Computed values

- amorphous InGaZnO4 with a low mass density of 4.75 g cm⁻³, O atom (bonded to 3 Ga; 2.79 Å from the defect) at an O vacancy (charge +2; the missing O was bonded to 2 Ga and 1 Zn; nearest metals Ga at 2.5 Å, Ga at 2.9 Å, Zn at 3.0 Å, Ga at 3.6 Å and In at 3.8 Å): LAK on r2SCAN geometries (remark: such values missed their lab check; a learned potential made the glass) oxygen-17 quadrupolar coupling C_Q 4.55 MHz
- amorphous phase of In-Ga-Zn-O with 1:2:1 cation stoichiometry, O atom (bonded to 1 In and 2 Ga; 3.25 Å from the defect) (the lower in coupling of 2 such) at an O vacancy (charge +2; the missing O was bonded to 2 In and 1 Ga; nearest metals Ga at 2.0 Å, In at 2.0 Å, In at 2.9 Å, In at 3.4 Å and Ga at 3.5 Å): LAK on r2SCAN geometries (remark: such values missed their lab check; a learned potential made the glass; includes a lasting rearrangement of the glass) oxygen-17 quadrupolar coupling C_Q 5.41 MHz
- amorphous phase of In-Ga-Zn-O with 2:2:1 cation stoichiometry, O atom (bonded to 2 In, 1 Ga and 1 Zn; to 1 In, 1 Ga and 1 Zn without the defect; 3.49 Å from the defect) at interstitial H (charge +1; as a hydroxyl; nearest metals Zn at 2.5 Å, Zn at 2.7 Å, Ga at 2.8 Å, In at 2.8 Å and In at 2.9 Å): DFT-r2SCAN (remark: such values missed their lab check; a learned potential made the glass) oxygen-17 quadrupolar coupling C_Q -2.83 MHz, η_Q 0.64
- amorphous phase of In-Ga-Zn-O with 1:3:6 cation stoichiometry, O atom (bonded to 1 Ga and 3 Zn; 3.81 Å from the defect) at an O vacancy (charge +2; the missing O was bonded to 1 Ga and 3 Zn; nearest metals Zn at 2.1 Å, Ga at 2.3 Å, Zn at 2.5 Å, Zn at 2.6 Å and Zn at 3.1 Å): HSE06 on r2SCAN geometries (remark: such values missed their lab check; a learned potential made the glass; includes a lasting rearrangement of the glass) oxygen-17 quadrupolar coupling C_Q 2.71 MHz
- amorphous phase of In-Ga-Zn-O with 3:1:1 cation stoichiometry, O atom (bonded to 1 In and 2 Ga; 3.05 Å from the defect) at an O vacancy (charge 0; the missing O was bonded to 3 In; nearest metals In at 1.7 Å, In at 1.8 Å, In at 2.2 Å, In at 3.2 Å and Ga at 3.6 Å): HSE06 on r2SCAN geometries (remark: such values missed their lab check; a learned potential made the glass) oxygen-17 quadrupolar coupling C_Q 3.75 MHz
- amorphous phase of In-Ga-Zn-O with 5:1:6 cation stoichiometry, O atom (bonded to 2 In and 1 Zn at 1.91 to 2.09 Å), sample 4, generated by quenching, no defect introduced: HSE06 on r2SCAN geometries (remark: such values missed their lab check; a learned potential made the glass) oxygen-17 quadrupolar coupling C_Q 5.39 MHz
- amorphous In2O3, O atom (bonded to 3 In; 2.29 Å from the defect) at interstitial H (charge +1; as a hydroxyl; nearest metals In at 2.5 Å, In at 2.6 Å, In at 2.7 Å, In at 2.8 Å and In at 3.0 Å): HSE06 on r2SCAN geometries (remark: such values missed their lab check; a learned potential made the glass) oxygen-17 quadrupolar coupling C_Q 5.43 MHz
- amorphous phase of In-Ga-Zn-O with 4:2:3 cation stoichiometry, O atom (bonded to 1 In, 1 Ga and 1 Zn; 3.25 Å from the defect) at an O vacancy holding one H (charge +1; as H on metal; the missing O was bonded to 3 In and 1 Zn; nearest metals In at 2.1 Å, In at 2.3 Å, Zn at 2.3 Å, In at 2.4 Å and Zn at 3.2 Å): HSE06 on r2SCAN geometries (remark: such values missed their lab check; a learned potential made the glass) oxygen-17 quadrupolar coupling C_Q 4.21 MHz
- amorphous In-Ga-Zn oxide (In:Ga:Zn = 1:1:2), O atom (bonded to 1 In, 2 Ga and 1 Zn at 1.87 to 2.28 Å), defect-free, quenched sample 5: DFT-r2SCAN (remark: such values missed their lab check; a learned potential made the glass) oxygen-17 quadrupolar coupling C_Q 1.71 MHz, η_Q 0.83
- amorphous phase of In-Ga-Zn-O with 1:1:4 cation stoichiometry, O atom (bonded to 1 In, 1 Ga and 2 Zn; 3.32 Å from the defect) at an O vacancy holding two H (charge +2; as one H on metal and a hydroxyl; the missing O was bonded to 1 In and 3 Zn; nearest metals Zn at 1.9 Å, Zn at 2.0 Å, Zn at 2.4 Å, In at 2.6 Å and Ga at 3.1 Å): LAK on r2SCAN geometries (remark: such values missed their lab check; a learned potential made the glass) oxygen-17 quadrupolar coupling C_Q -1.73 MHz
- amorphous phase of In-Ga-Zn-O with 1:3:2 cation stoichiometry, O atom (bonded to 1 Ga and 2 Zn at 1.86 to 1.91 Å), sample 4, generated by quenching, no defect introduced: r2SCAN with semicore states (remark: such values missed their lab check; a learned potential made the glass) oxygen-17 quadrupolar coupling C_Q 4.42 MHz
- amorphous phase of In-Ga-Zn-O with 5:1:3 cation stoichiometry, O atom (bonded to 2 Ga and 1 Zn; 2.96 Å from the defect) at an O vacancy holding one H (charge +1; as H on metal; the missing O was bonded to 1 Ga and 2 Zn; nearest metals Ga at 1.9 Å, Zn at 2.0 Å, Zn at 2.3 Å, In at 3.0 Å and Ga at 3.4 Å): HSE06 on r2SCAN geometries (remark: such values missed their lab check; a learned potential made the glass) oxygen-17 quadrupolar coupling C_Q 5.91 MHz
- amorphous phase of In-Ga-Zn-O with 2:1:2 cation stoichiometry, O atom (bonded to 3 In and 1 Ga; 3.02 Å from the defect) at an O vacancy holding one H (charge +1; as H on metal; the missing O was bonded to 3 In and 1 Ga; nearest metals Ga at 1.9 Å, In at 2.2 Å, In at 2.4 Å, In at 2.5 Å and Ga at 3.4 Å): LAK on r2SCAN geometries (remark: such values missed their lab check; a learned potential made the glass) oxygen-17 quadrupolar coupling C_Q -2.00 MHz
- amorphous phase of In-Ga-Zn-O with 2:1:1 cation stoichiometry, O atom (bonded to 3 In; 2.78 Å from the defect) at an O vacancy (charge 0; the missing O was bonded to 3 In and 1 Zn; nearest metals Zn at 1.7 Å, In at 2.1 Å, In at 2.1 Å, In at 2.6 Å and In at 3.5 Å): HSE06 on r2SCAN geometries (remark: such values missed their lab check; a learned potential made the glass) oxygen-17 quadrupolar coupling C_Q 6.43 MHz
- non-crystalline In-Zn oxide of metal composition In:Zn = 1:3, O atom (bonded to 1 In and 3 Zn at 1.89 to 2.21 Å), sample 2, generated by quenching, no defect introduced: HSE06 on r2SCAN geometries (remark: such values missed their lab check; a learned potential made the glass) oxygen-17 quadrupolar coupling C_Q 3.54 MHz
- non-crystalline In-Ga oxide of metal composition In:Ga = 3:1, O atom (bonded to 2 In and 1 Ga; 3.94 Å from the defect) at an O vacancy (charge 0; the missing O was bonded to 1 In and 2 Ga; nearest metals Ga at 2.0 Å, In at 2.0 Å, Ga at 2.7 Å, Ga at 3.2 Å and In at 3.5 Å): LAK on r2SCAN geometries (remark: such values missed their lab check; a learned potential made the glass) oxygen-17 quadrupolar coupling C_Q 5.38 MHz